DFT results

DFT-PBEsol predicts that LaBiIn$_{2}$O$_{6}$ [Pmn2$_{1}$, No. 31] has an energy of mixing ΔE$_{mix}$ (reference states: LaInO$_{3}$ and BiInO$_{3}$, both in space group Pnma) of 3.387 meV per atom.